Calculations on a Cl-on-C substitution paired with a vanadium-on-Si substitution in 4H-SiC (P6<sub>3</sub>mc) (4H polytype, charge 0, spin 1, on the quasi-cubic site of C and the quasi-cubic site of Si, about Cs symmetry, nucleus: Si with 4 C at 1.84 to 1.93 Å, 2.7 Å from the atom with the most spin, mean of 2 alike) with HSE (remark: the isotropic part lacks core polarization) yield a weakest principal silicon-29 hyperfine coupling of -16.8 MHz, a ²⁹Si A-tensor principal component of second-largest magnitude of -17.5 MHz and a largest-magnitude principal component of A(²⁹Si) of -19.5 MHz.